Simulation summary

Task: estimate the r2SCAN+rVV10 result for a surface Mo atom (bonded to 2 O and 10 Mo, and to N of the adsorbate; 1.0 Å below the adsorbate-free surface's top heavy atom) beside intact adsorbed N2O on Mo(110)-(2×1) with 0.5 ML of O in threefold hollow sites (θ = 0.89 nm⁻²) (remark: at best metastable, as a reacted form is lower).
Answer: shortest bond length Mo-O 2.04 Å, longest bond length Mo-O 2.05 Å, shortest bond length Mo-Mo 2.68 Å, longest bond length Mo-Mo 3.50 Å and bond length Mo-N (to the adsorbate) 2.08 Å